Calculations on an N atom (bonded to 2 C and Ti; one of 2 alike) of intact adsorbed Ti(NMe2)4 on bare Ge(100) p(2×2) surface with tilted dimers (surface coverage 0.78 nm⁻²) with PBEsol ΔSCF on r2SCAN+rVV10 geometries (remark: not checked against measurements; less sure, as electrons probably drifted into a level that the hole pulls down) yield a core-level N 1s binding-energy shift (relative to N bonded to 2 C and Ti in gaseous Ti(NMe2)4) of 0.08 eV. With r2SCAN, we obtain for an O atom (bonded to 4 In; 3.40 Å from the defect) at an O vacancy (charge +2; the missing O was bonded to 2 In and 1 Ga; nearest metals Ga at 2.1 Å, In at 2.2 Å, In at 2.3 Å, In at 3.1 Å and Zn at 3.4 Å) in amorphous In-Ga-Zn oxide (In:Ga:Zn = 3:1:1) (remark: not checked against measurements; a learned potential made the glass; without the cell's charged background, about 0.2 eV higher per unit of positive charge; with the core hole its sign may differ) an initial-state O 1s binding-energy shift (relative to its element's mean in the defect-free film) of -0.34 eV and an initial-state O 1s binding-energy shift (relative to the same atom without the defect) of -0.30 eV. Calculations on the mean spectrum of 8 random O atoms in amorphous gallium-zinc oxide (1:5 Ga:Zn) (pristine, quenched model 7, 1 eV broadening, energies calibrated against the measured ZnO peak) with r2SCAN with half a core hole (remark: such values missed their lab check; a learned potential made the glass) yield an onset of the O K-edge absorption (where the cross-section reaches 0.25 Mb) of 531.90 eV, a centroid of the O K-edge absorption (over 528 to 548 eV) of 538.97 eV, a peak energy of the O K-edge absorption (1st of 2 peaks) of 537.5 eV and a peak energy of the O K-edge absorption (2nd of 2 peaks) of 545.1 eV. With DD-RSH-CAM, we obtain for an Al_{Ti} center in cubic perovskite SrTiO3 (remark: this method missed its lab check) a transition level above valence band (+1/-1) of 1.19 eV and a transition level below conduction band (+1/-1) of 3.08 eV. With HSEsol, we obtain for B_{Be}-Li_{Be} in wurtzite BeO in P63mc, hexagonal (lowest formation energy configuration for each q) (remark: not checked against measurements) a lowest principal value of the elastic dipole (positive if it expands the crystal) (charge +1, Fermi level at the valence band top) of -0.4 eV, a middle principal value of the elastic dipole (positive if it expands the crystal) (charge +1, Fermi level at the valence band top) of 4.0 eV and a highest principal value of the elastic dipole (positive if it expands the crystal) (charge +1, Fermi level at the valence band top) of 7.9 eV. With HSE06, we obtain for a near-interface interstitial H atom in the Al2O3-on-Al0.25Ga0.75N(0001) stack (4.8 Å inside the amorphous Al2O3 from interface 1, where it meets the Ga face (0001) of Al0.25Ga0.75N, charge +1 geometry bonded to 1 O, charge -1 geometry bonded to 1 Al) (remark: one site in one model; a metastable level; the H stays a proton, with its electrons on the stack's own atoms; this method missed its lab check) a transition level above valence band of Al0.25Ga0.75N (0/-1) of 1.87 eV, a transition level below conduction band of Al0.25Ga0.75N (0/-1) of 1.84 eV, a transition level above valence band of amorphous Al2O3 (0/-1) of 2.48 eV and a transition level below conduction band of amorphous Al2O3 (0/-1) of 2.95 eV. With r2SCAN+rVV10, we obtain for the band of the Si-O stretch of O bonded to Hf and Si (mixed with the bend of OH bonded to Si; motion of the slab's own bonds; the lower in wavenumber of 2 such; 2 modes per cell) at the reacting site after the step O-H* + O-Hf(NEtMe)3* → (O)2Hf(NEtMe)2* + HNEtMe (earlier: Hf(NEtMe)4 binds at O-H and loses NEtMe as HNEtMe) on a-SiO2 (4.1 OH/nm²) (cell area 1.5 nm²) (remark: one small patch, and a learned potential made the glass; the product may have lower forms) a mean length of the stretching bonds of 1.610 Å, a Cartesian force constant between the bond's two atoms (along the bond) of 26.3 eV/Å² and a share of the named motion in the band of 37 %. Calculations on the elementary step RhCl(CO)2* → RhCl(CO)* + CO* on Rh(111) at an Al precoverage of 11.9 nm⁻² (surface cell area 1.01 nm²) with harmonic transition-state theory on rev-vdW-DF2 (remark: this method missed its lab check on clean surfaces' barriers; a bond is so stretched that an adsorbate may be little more than its pieces; an adsorbed state may be short-lived; it may split as it lands; the search may have missed a lower arrangement of the layer; may be too fast, as any rise to the separated fragments isn't counted) yield a log10 of the forward rate constant in s⁻¹ (200 °C) of 5.5, a log10 of the forward rate constant in s⁻¹ (300 °C) of 6.8 and a log10 of the forward rate constant in s⁻¹ (400 °C) of 7.7. Calculations on the reaction Ir(cyclo[CH2CH2CHCHCH2CHCHCH])(Cp)* → Ir(Cp)* + cyclo[CH2CH2CHCHCH2CHCHCH]* on Ir(100) with harmonic transition-state theory on optB88-vdW//rev-vdW-DF2 (remark: the same calculation in rev-vdW-DF2 missed its lab check on barriers; an adsorbate's ring lies on the surface, and has nearly left its metal; a much lower path may exist; an earlier saddle may be higher) yield a log10 of the forward rate constant in s⁻¹ (200 °C) of -2.0, a log10 of the forward rate constant in s⁻¹ (300 °C) of 0.6 and a log10 of the forward rate constant in s⁻¹ (400 °C) of 2.5. Calculations on an added Y atom in a-SiOCN (11% H) (in charge state +1, mean value across supercells) with DD-PBE0 on r2SCAN geometries (remark: not checked against measurements; the glass is a bond-switching model; an electronic state is unsure; a lower path may be missing) yield a barrier to migrate 10 Å from its lowest site of 3.38 eV. Calculations on B on Si's site next to a vacancy of N in beta-Si3N4 in P63/m (on the N site with 3 Si neighbours at a mean 1.73 Å, net spin 1 μB at charge -1 and 0 μB at charge -2) with r2SCAN (remark: one charge is never the lowest (negative U); the pair isn't bound at some charges; the carrier changes its orbital on the way; one vibration describes it poorly; such barriers missed their lab check, and real ones can be far lower) yield a classical capture barrier from the configuration-coordinate curves (electron capture at charge -1) of 0.42 eV, a Marcus capture barrier (electron capture at charge -1) of 0.07 eV, a classical capture barrier from the configuration-coordinate curves (hole capture at charge -2) of 2.29 eV and a Marcus capture barrier (hole capture at charge -2) of 0.60 eV. With PBEsol on HSE06 geometries, we obtain for interstitial O (charge -2; 1.8 Å into the amorphous InGaZnO4 from the interface; nearest its centre are O at 0.0 Å, Zn at 1.9 Å and Ga at 1.9 Å) in a stack of amorphous SiO2 on amorphous InGaZnO4 (remark: atoms' shifts narrowly missed their lab check; one small model of the interface; includes a wider rearrangement of the stack) an initial-state Zn 2p binding-energy shift caused by the defect (one atom 3.4 Å from the defect's centre) of -0.42 eV, an initial-state O 1s binding-energy shift caused by the defect (one atom 3.4 Å from the defect's centre, the lower in value of 2 sorts there) of -0.25 eV, an initial-state O 1s binding-energy shift caused by the defect (one atom 3.4 Å from the defect's centre, the higher in value of 2 sorts there) of 0.03 eV and an initial-state Si 2p binding-energy shift caused by the defect (one atom 3.5 Å from the defect's centre) of -0.46 eV. Calculations on a Cl_{i} center in NbC in Fm-3m, cubic (Cl kicks out one C and occupies its site, Cl2 partial pressure of 1 bar, neglecting compound formation) with r2SCAN (remark: not checked against measurements; the defect's cell may have distorted, which slightly raises its energy; the small cell strains the interstitial, raising its energy) yield a log10 of the solubility in Cl atoms per host atom (100 °C) of -93.6, a log10 of the solubility in Cl atoms per host atom (400 °C) of -53.4 and a log10 of the solubility in Cl atoms per host atom (800 °C) of -34.6. With ωB97M-V//ωB97X-D3(BJ), we obtain for gaseous Ti(NHMe)(NMe2)3 (name: tris(dimethylamido)(methylamido)titanium) (remark: not checked against measurements) a vertical ionization energy of 7.53 eV, an adiabatic ionization energy of 6.82 eV, an adiabatic electron affinity of 0.48 eV and an anion vertical detachment energy of 1.01 eV. Calculations on a Zn atom (bonded to 4 O; 3.26 Å from the defect) at an O vacancy holding one H (charge +1; as H on metal; the missing O was bonded to 1 Ga and 2 Zn; nearest metals Ga at 1.8 Å, Zn at 1.9 Å, Zn at 2.4 Å, Zn at 3.3 Å and Zn at 3.4 Å) in amorphous gallium-zinc oxide (1:2 Ga:Zn) with HSE06 on r2SCAN geometries (remark: such values missed their lab check; a learned potential made the glass) yield a quadrupole coupling C_Q of ⁶⁷Zn of 16.5 MHz. Calculations on a Zn atom (neighbours O at 2.00, 2.01 and 2.06 Å; H at 1.64 Å; nearest metal Ga at 2.74 Å; 1.64 Å from the defect) at interstitial H (charge -1; as H on metal; nearest metals Zn at 1.6 Å, Ga at 1.8 Å, Ga at 2.4 Å, Ga at 2.8 Å and Ga at 2.9 Å) in In-Ga-Zn oxide (amorphous, 1:4:1 metal atomic ratio) with r2SCAN (remark: not checked against measurements; a learned potential made the glass; usually not the lowest form at this charge; includes a lasting rearrangement of the glass; without the cell's charged background, about 0.2 eV higher per unit of positive charge; with the core hole its sign may differ) yield an initial-state Zn 1s binding-energy shift (relative to its element's mean in the defect-free film) of 0.82 eV and an initial-state Zn 1s binding-energy shift (relative to the same atom without the defect) of 0.11 eV. Calculations on one sulfur atom on suspended defect-free monolayer 1H-WSe2 (in the landing configuration) with r2SCAN+rVV10 (remark: within the noise) yield a harmonic wavenumber of the guest with the sheet held still (2nd highest mode) of 92 cm-1 and a harmonic wavenumber of the guest with the sheet held still (3rd highest mode) of 86 cm-1. Calculations on gaseous SePh2 (name: diphenylselenium) with G0W0@ωB97X-D3(BJ)//ωB97X-D3(BJ) (remark: not checked against measurements) yield a binding energy of occupied level 18 (counted from the highest, with levels of like energy grouped) of 21.4 eV, a binding energy of occupied level 19 (counted from the highest, with levels of like energy grouped) of 23.6 eV, a binding energy of occupied level 20 (counted from the highest, with levels of like energy grouped) of 24.2 eV and a binding energy of occupied level 21 (counted from the highest, with levels of like energy grouped) of 26.4 eV. Calculations on FE PbTiO3 (tetragonal, P4mm, (001) orientation) between the O-terminated (110) faces of two IrO2 electrodes shorted together (11 cation planes thick, ending in PbO, rutile IrO2 strained to fit the film, single domain) with r2SCAN+rVV10 (remark: not checked against measurements; an electrode reconstructed; an interface reacted) yield an out-of-plane polarization in the film's middle as a share of the bulk's of 93 %. With PBE0-D3(BJ)/SMD//B3LYP-D4, we obtain for the aqueous oxidation of the Si-Si bond of SiF3-SiF3 (a cluster model of silicon) by HO2⁻ (3 further explicit waters, etchant at 1 mol/L, multistep oxidation) (remark: this method missed its lab check) a Gibbs energy of the reactant complex relative to the separated reactants (25 °C) of 23.5 kJ/mol, a Gibbs energy of the first transition state relative to the separated reactants (Si-O forms, 25 °C) of 28.8 kJ/mol, a Gibbs energy of the first intermediate relative to the separated reactants (adduct, 25 °C) of -98.7 kJ/mol, a Gibbs energy of the second transition state relative to the separated reactants (Si-O forms, 25 °C) of -78.5 kJ/mol, a Gibbs energy of the second intermediate relative to the separated reactants (adduct, 25 °C) of -88.0 kJ/mol and a Gibbs energy of the third transition state relative to the separated reactants (Si-O forms, Si-Si breaks, O-O breaks and 3 H transfers, 25 °C) of -73.6 kJ/mol. With r2SCAN+rVV10, we obtain for SiMe3Cl adsorbed on fluorinated MgO(111), with 13.1 bridging F per nm² (adsorbed without dissociation, 1.09/nm²) a net Bader charge on the adsorbate of 0.02 e and a vacuum level shift on adsorption of -0.33 eV. Calculations on an ordered monolayer of the thiol C8H18S (R-SH → RS* + ½ H2, R = octyl) on pristine (110) face of RuAl (packing density 3.99 molecules/nm², 1 per supercell) with rev-vdW-DF2 (remark: this kind of calculation missed its lab check; r2SCAN+rVV10's magnetism here may be an artefact; such changes were mostly too negative) yield a change in work function on coating of -1.25 eV. With PBEsol, we obtain for the band of the Ge-Si stretch of SiH bonded to two Cl and Ge (one mode per cell) at the reacting site after the step SiH2Cl2(g) → SiHCl2* + H* (at two bonded surface atoms (bare Ge and bare Ge)) on otherwise H-covered Si(110) (1.3 nm² cell) (remark: the product may have lower forms) a harmonic wavenumber of 322 cm-1. Calculations on Ca_{Ga}-Mg_{Ga} in GaN (lowest formation energy configuration for each q) with HSE06 (remark: the pair may not be bound; not checked against measurements) yield a change in formation energy at a hydrostatic volume change of -1.5% (charge -2, Fermi level at the valence band top) of 277 meV, a change in formation energy at a hydrostatic volume change of +1.5% (charge -2, Fermi level at the valence band top) of -275 meV, a change in formation energy at -2% biaxial strain in the (001) plane (charge -2, Fermi level at the valence band top) of 520 meV, a change in formation energy at +2% biaxial strain in the (001) plane (charge -2, Fermi level at the valence band top) of -871 meV, a change in formation energy at -1% strain under uniaxial stress along [100] in the most favourable orientation (charge -2, Fermi level at the valence band top) of 16 meV and a change in formation energy at +1% strain under uniaxial stress along [100] in the most favourable orientation (charge -2, Fermi level at the valence band top) of -174 meV.